First-principles data

crystal, space group, system, functional, interatomic distance between O and the closest other O atom [Å], k_stretch(O–O) for the nearest O [eV/Å²], pair distance r(O–O) for the 2nd closest O atom [Å], k_stretch(O–O) for the 2nd nearest O [eV/Å²]
monoclinic HfO2, P21/c, threefold O site, DFT (PBEsol), 2.52, 4.6, 2.56, 4.5
monoclinic ZrO2, P21/c, threefold O site, r2SCAN meta-GGA, 2.55, 4.5, 2.59, 4.3